ZrSiC2 (P3m1), Nb_Zr, 1 in 9
functional: r²SCAN-L
remark: doubtful
energy of substitution: 0.70 eV

BaLa2O4 (Fd-3m), Nd substituting for La, 1 in 8
functional: MACE-MPA-0 (machine-learned potential)
energy of substitution: 0.27 eV

NiPt2Fe (P4/mmm), Cu_Fe, 1 in 8
functional: r²SCAN
energy of substitution: 0.36 eV

Ba2SrGa (P4/mmm), La substituting for Ba, 1 in 16
functional: HSE06
remark: doubtful: it includes the strain energy of another functional's geometry
energy of substitution: -0.05 eV

L12 Pd3V, Lu_V, 1 in 8
functional: HSE06
remark: doubtful: it includes the strain energy of another functional's geometry
energy of substitution: -3.10 eV

IrNb (P4/mmm), Sb_Nb, 1 in 16
functional: LDA
remark: doubtful: it includes the strain energy of another functional's geometry
energy of substitution: 1.18 eV

BiSb2GaSe6, Zn_Ga in a sheet, 1 in 4
functional: SOGGA
remark: doubtful: it includes the strain energy of another functional's geometry
energy of substitution: 0.23 eV

Y3Si4 (Cmcm), Ge_Si (next to 2 Si), 1 in 16
functional: HSE06
remark: doubtful: it includes the strain energy of another functional's geometry
energy of substitution: -0.07 eV

Ga2SSe2 (Imm2), Te_Se, 1 in 18
functional: r²SCAN
energy of substitution: 0.66 eV

AlB2-type scandium diboride, Sr_Sc, 1 in 8
functional: PBEsol
energy of substitution: 4.78 eV

rhombohedral cadmium metastannate, S_O, 1 in 24
functional: BLYP
remark: doubtful: it includes the strain energy of another functional's geometry
energy of substitution: 2.55 eV

AlTi3C (Pm-3m), Nb_Ti, 1 in 24
functional: HSE06
energy of substitution: 0.61 eV

Pt2VSe4Te2 (C2/m), S_Te, 1 in 6
functional: optB88-vdW
remark: doubtful: it includes the strain energy of another functional's geometry
energy of substitution: -1.12 eV

Zr3HfC2N2 (Pmm2), Mo_Zr (site 3 of 3), 1 in 12
functional: r²SCAN
energy of substitution: 2.61 eV

Sn4CuCo (P4/mmm), Fe_Cu, 1 in 4
functional: PBEsol
energy of substitution: 0.13 eV

C15 Co2Ti (Fd-3m), La_Ti, 1 in 8
functional: PBEsol
energy of substitution: 1.72 eV